Simulation summary

| formula | system | functional | remark | average distance from Ga to its nearest neighbors [Å] | Ga displacement from the substitutional site [Å] | total spin moment per impurity [μB] | avg. NN bond length of the replaced host atom (undoped) [Å] |
|---|---|---|---|---|---|---|---|
| 3C-SiC (space group F-43m) with 1.56% of the C atoms replaced by Ga (7.6×10²⁰ cm⁻³) | r2SCAN cell size and shape kept as before doping, periodically spaced neutral dopants, local point group -43m | DFT (r2SCAN) | not checked against measurements | 2.161 | 0.00 | 1 | 1.887 |